Na3Ag2AuCl6 (C2/m) / PBEsol / energy of formation: -1.05 eV per atom